Calculated properties

zinc-blende InN, biaxially strained by -4.5% in the (110) plane by PBEsol => ΔE vs. the undeformed cell 46.64 meV per atom, mean in-plane stress σ_∥ (positive = tensile) -10.58 GPa
cubic BaSi2, biaxially strained by -2% in the (111) plane by PBEsol => ΔE vs. the undeformed cell 8.797 meV per atom, mean in-plane stress σ_∥ (positive = tensile) -2.914 GPa
Cs2HfBr5I in I4mm, -1% uniaxial strain along [110] by PET-OMat-S (machine-learned potential) => ΔE vs. the undeformed cell 0.106 meV per atom, uniaxial stress (tension positive) -0.084 GPa
Ga2AlN3 in I-4m2, tetragonal, biaxially strained by -2.25% in the (110) plane by MS2 => ΔE vs. the undeformed cell 10.62 meV per atom, mean in-plane stress σ_∥ (positive = tensile) -6.492 GPa